Simulation summary

PBEsol predicts that MgCaBa (I4mm) has an elastic constant C13 of 14.80 GPa, an elastic constant C33 of 23.06 GPa, an elastic constant C44 of 15.92 GPa, an intraband plasma frequency ωp (isotropic average) of 3.141 eV, a ħω_p,ab of 3.223 eV and a Drude plasma energy ħω_p along the c axis of 2.971 eV.
r2SCAN predicts that In₂SiO (R3̄m) has a formation energy per atom of -0.39 eV atom⁻¹.
r2SCAN predicts that AlMgBa₄ (P4/mmm) (on the lattice of Ba4MgIn) has a softest optical mode frequency at q = 0 (negative if unstable) of 24.05 1/cm.
MACE-MPA-0+D3(BJ) (machine-learned potential) predicts that Rb4H4TeS3 (Cm) has a softest optical mode frequency at q = 0 (negative if unstable) of 30.48 1/cm.
optB86b-vdW predicts that GaCo₂Sc₃ (P4/mmm) (remark: doubtful: it includes the strain energy of another functional's geometry) has a formation energy per atom of -0.48 eV atom⁻¹.
r²SCAN+rVV10 gives Hg₂MgS₃ (Cc) a mean atomic volume of 24.5 Å³ per atom.
r²SCAN+D3(BJ) gives Sr2LaTaO6 (C2/m) a directional harmonic mean hole mass ⟨1/mh*⟩⁻¹ of 3.153 m_0 and a highest Γ-point phonon frequency of the simulation cell of 785.9 1/cm.
MACE-MPA-0 (machine-learned potential) gives SnCdCu₂STe₃ (Cm) (at 1.5 GPa) a softest optical mode frequency at q = 0 (negative if unstable) of 42.73 1/cm.
r2SCAN gives ZnO (F-43m) a highest Γ-point phonon frequency of the simulation cell of 552.6 1/cm.
MVS predicts that IrAgS₂ (R3m) has a directional harmonic mean hole mass ⟨1/mh*⟩⁻¹ of 1.360 m_0.
LDA gives RuV₂ (P3̄m1) (remark: doubtful: it includes the strain energy of another functional's geometry) a formation energy per atom of -0.28 eV atom⁻¹.
PBEsol predicts that RbKCdO2 (I4mm) has a bulk modulus B0 of 30 GPa.